DFT results

r2SCAN+rVV10 predicts that rhombohedral CsOsCl$_{6}$ (space group R$\bar{3}$m) has a Cl quadrupolar coupling constant C$_{Q}$ (absolute value) of 37.7 MHz and a Cl NQR frequency ν$_{NQR}$ (highest line) of 18.8 MHz.
r2SCAN+U+rVV10 gives triclinic HgTiCl$_{3}$ (space group P$\bar{1}$) a magnetic moment of 0.00 μB/atom.
r2SCAN+rVV10 predicts that tetragonal Ba$_{2}$Sc$_{2}$Bi$_{2}$S (space group I4/mmm) has a color coordinate L* of 66, a CIELAB a* of 1, a CIELAB b* of 0.00 and a CIELAB chroma of 1.
r²SCAN gives orthorhombic Ca$_{2}$Au$_{3}$In$_{4}$Ge$_{2}$ (space group Cmmm) a spectral reflectance R(λ) at 450 nm of 58 %, a spectral reflectance R(λ) at 550 nm of 56 %, a spectral reflectance R(λ) at 633 nm of 55 % and a spectral reflectance R(λ) at 650 nm of 56 %.
r²SCAN predicts that tetragonal PdCrGeO$_{6}$ (space group P4$_{2}$nm) has a DOS effective mass m$_{d}$* of the conduction band of 16 mₑ, a 300 K effective density of conduction-band states N$_{C}$ of 1.6e+21 cm^-3, a CB1–CB2 separation within the CBM spin channel of 0.00 eV, an effective mass of holes of 11 mₑ, an effective hole mass for density of states calculations of 18 mₑ and an effective valence band density of states (300 K) of 1.9e+21 cm^-3.
r2SCAN+U predicts that monoclinic ZnAl$_{2}$VO$_{6}$ (space group C2/c) has a magnetic moment at the V site of 0.75 μB.
r²SCAN gives orthorhombic La$_{2}$AgAu$_{3}$ (space group Imm2) an atomic volume of 25.4 Å3/atom.
r²SCAN predicts that CaLa2Pd4As4 (space group Pmmm) has an average atomic basin volume of calcium from Bader analysis of 14.1 Å3, an average atomic basin volume of lanthanum from Bader analysis of 21.5 Å3, an average atomic basin volume of palladium from Bader analysis of 20.7 Å3 and an average atomic basin volume of arsenic from Bader analysis of 22.2 Å3.
HSE predicts that RbK2GdCr2O8 (space group C2) has a calculated band-gap energy of 2.31 eV.
r2SCAN+U+rVV10 predicts that monoclinic CsTlFe$_{2}$Cl$_{8}$ (space group C2/m) has a magnetic moment of 0.00 μB/atom.
r2SCAN+rVV10 predicts that tetragonal KTlCl$_{4}$ (space group I4$_{1}$/a) has a main component V$_{zz}$ of the EFG tensor at K of 0.084 ×10²¹ V/m², an EFG asymmetry parameter η at the K site of 0.00, a K quadrupolar coupling constant C$_{Q}$ (absolute value) of 0.123 MHz, a K NQR frequency ν$_{NQR}$ (highest line) of 0.061 MHz, a main component V$_{zz}$ of the EFG tensor at Tl of 7.06 ×10²¹ V/m² and an EFG asymmetry parameter η at the Tl site of 0.00.
r2SCAN+rVV10 gives hexagonal Er$_{6}$MnTe$_{2}$ (space group P$\bar{6}$2m) a NN Er–Mn separation of 2.82 Å and a NN Er–Te separation of 3.16 Å.
r²SCAN predicts that tetragonal Zr$_{4}$IrCu (space group I422) has an imaginary dielectric function ε$_{2}$ (interband only) at 3 eV of 15 and an imaginary dielectric function ε$_{2}$ (interband only) at 5 eV of 9.6.
r2SCAN+rVV10 predicts that tetragonal Cu$_{2}$TaSe$_{4}$ (space group P$\bar{4}$2m) has a magnetization of 0.047 T and a spin polarisation at the Fermi level of -25 %.
r²SCAN predicts that tetragonal Ca$_{2}$Ir$_{3}$PtSn$_{4}$ (space group P$\bar{4}$m2) has a plasma energy of 3.58 eV, an rms Fermi velocity ⟨v_F²⟩^(1/2) of 4.33 ×10⁵ m/s, a ρλ of 18.1 ×10⁻¹⁶ Ω m², an ω$_{p}$,min of 2.36 eV, a highest plasma frequency ω$_{p}$ in any direction of 4.06 eV and an electrical resistivity times electron mean free path (ρ·λ) for transport along the best axis of 14.4 ×10⁻¹⁶ Ω m².
r²SCAN predicts that Cu2NiS4 (space group Imma) has a fraction of daylight transmitted by a 10-nm-thick film of 35 %, an energy width ΔE of the hyperbolic window of 0.00 eV and a mean interband ε″ (800–2500 nm) of 34.
r²SCAN gives monoclinic Na$_{2}$TiSb$_{2}$S$_{6}$ (space group C2/m) a main component V$_{zz}$ of the EFG tensor at Na of -0.23 ×10²¹ V/m², an EFG asymmetry parameter η at the Na site of 0.75, a Na quadrupolar coupling constant C$_{Q}$ (absolute value) of 0.588 MHz, a Na NQR frequency ν$_{NQR}$ (highest line) of 0.321 MHz, a main component V$_{zz}$ of the EFG tensor at Ti of -2.50 ×10²¹ V/m² and an EFG asymmetry parameter η at the Ti site of 0.12.
r²SCAN predicts that monoclinic scandium aluminate (space group P2$_{1}$/m) has a modulus of elasticity in shear of 77.8 GPa, an E of 201 GPa, a lateral contraction ratio ν of 0.29, a crystal density of 3.36 g cm⁻³, a bulk modulus of 160 GPa and a universal anisotropy index A^U of 0.55. When ScAlO3 (orthorhombic perovskite, Pnma) is measured, the bulk modulus is 232 GPa (298 K). When ScAlO3 (perovskite, Pnma) is measured, the shear modulus is 140 GPa (isotropic aggregate value) and the density is 4.28 g/cm³.
r2SCAN+U gives Gd3FeO6 (space group Cmc21) an effective valence band density of states (300 K) of 5.7e+20 cm^-3, a separation of the two highest valence bands in the VBM spin channel of 0.00 eV and an energy offset to the valence-band maximum of the other spin channel of 0.00 eV.
r2SCAN+rVV10 gives orthorhombic BaNiNpSe$_{3}$ (space group Cmcm) a main component V$_{zz}$ of the EFG tensor at Ba of -2.22 ×10²¹ V/m², an EFG asymmetry parameter η at the Ba site of 0.91, a Ba quadrupolar coupling constant C$_{Q}$ (absolute value) of 12.7 MHz, a Ba NQR frequency ν$_{NQR}$ (highest line) of 7.16 MHz, a main component V$_{zz}$ of the EFG tensor at Ni of -3.33 ×10²¹ V/m² and an EFG asymmetry parameter η at the Ni site of 0.84.
r2SCAN+rVV10 gives tetragonal Hg$_{2}$GeTe$_{4}$ (space group I$\bar{4}$) a dE_g/dP of 4.3 meV/GPa, a calculated bandgap volume deformation potential α$_{V}$ of -0.14 eV, a calculated direct band gap deformation potential ∂E$_{g}$,dir/∂ln V of -0.14 eV and a bulk modulus of 32.7 GPa.
r²SCAN gives hexagonal Ti$_{3}$Cr$_{2}$Ge$_{3}$ (space group P6$_{3}$/mcm) an average atomic basin volume of titanium from Bader analysis of 12.2 Å3, an average atomic basin volume of chromium from Bader analysis of 11.6 Å3 and an average atomic basin volume of germanium from Bader analysis of 20.3 Å3.
r2SCAN+rVV10 predicts that Rb3Ac2PuTe6 (space group C2/m) has a conduction-band effective mass along b of 10 mₑ and a conduction-band effective mass 7° off the bc-plane normal of 31 mₑ.
r²SCAN gives orthorhombic LiInGeO$_{4}$ (space group Pnma) a conduction-band effective mass of 0.35 mₑ.